First-principles data

r²SCAN+SOC predicts that sulfur-site tellurium (next to 2 Sn and 1 Zr) in ZrTiSn2S8 in #10 (1 out of 16) has a D(E) averaged from about 0.4 eV below to about 0.4 eV above EF of 0.168 states/eV per atom.

HISS predicts that aluminum-site bismuth (site 3 of 3) in WAl5 in #182 (1 out of 30) has a D(E) averaged from about 0.4 eV below to about 0.4 eV above EF of 0.178 states/eV per atom.